Calculated properties

Compound	Space group	Case	Theory	Remark	Electron work function [eV]
Ca2YZn3	-	(110) film, about 8 Å thick	hybrid DFT (HSE06)	-	3.31
BaRh$_{2}$GeP	-	(100)-oriented film, approximately 8 Å thick, with Ir on the outermost Rh sites	DFT (PBEsol)	-	3.96
triclinic TeSeF	P$\bar{1}$	ultrathin sheet, 1-layer	DFT (LDA)	doubtful	5.68
orthorhombic TaNb$_{5}$Mo$_{6}$	Immm	(001) face, 6.8 Å thin film	vdW-DF3-opt1	-	4.78
hexagonal SrAuAs	P6$_{3}$/mmc	(11$\bar{2}$0) face, 6.7 Å thin film	TM	doubtful	3.95
trigonal Rh$_{2}$Pd	P$\bar{3}$m1	(0001) face, 19.8 Å thin film	WC	-	5.42
orthorhombic ScMoB$_{2}$	Amm2	(010) face, 6.5 Å thin film	rev-vdW-DF2	-	3.81
rhombohedral Mg$_{4}$PtSi$_{2}$	R$\bar{3}$m	(11$\bar{2}$0) face, 11.0 Å thin film	MVS	-	4.01
orthorhombic Ca$_{2}$Ni	Cmcm	(001) face, 6.0 Å thin film	DFT (LDA)	-	2.24
Mg4Ag5Zn	-	(110) film, about 9 Å thick, with Cd for the outermost Mg	optB88-vdW	-	4.45
Si2CGe	C2/m	(010) surface, 8.8 Å film	DFT (PBEsol)	-	4.51
monoclinic MoVTe$_{4}$	Cm	ultrathin sheet, 1-layer	DFT (LDA)	doubtful	5.03
cubic MgZrCo$_{2}$	Fm$\bar{3}$m	(110) face, 8.6 Å thin film	hybrid DFT (HSE06)	-	3.96
tetragonal Hf$_{4}$ZnGa	P4/mcc	(101) face, 6.1 Å thin film	HSE03	-	3.77
tetragonal Pt$_{4}$Cu	I4/m	(101) face, 9.8 Å thin film	DFT (r2SCAN)	-	5.16
monoclinic V$_{3}$Se$_{4}$	C2/m	(110) face, 9.6 Å thin film	DFT (PBEsol)	not the ground state	4.70